When CsBiS2 (R3m) is calculated with PBEsol+D3(BJ), the calculated bandgap is 1.21 eV. Measurements on CsBiS2 (β, CsSbS2 type, P21/c) find a band gap of 1.43 eV.